Calculated properties

clean Ru(0001) vs. amorphous HfO2 with 6.7 OH/nm², initial uptake of HfI4 after the inhibitor (dimethylamino)trimethylsilane (100 Pa; a full layer wherever it stays), precursor partial pressure 10 Pa
functional: transition-state theory on rev-vdW-DF2//r2SCAN+rVV10 (no better than guessing on published processes)
remark: this method missed its lab check on sticking probabilities; first steps on ideal surfaces, not a film's selectivity; one patch of a glass that a learned potential made; this approach missed its lab check on selectivity; uptake on HfO2 is rough; uptake on Ru(0001) is rough
log10 of the uptake rate on Ru(0001) over that on HfO2 (150 °C): 7.3
log10 of the uptake rate on Ru(0001) over that on HfO2 (250 °C): 6.2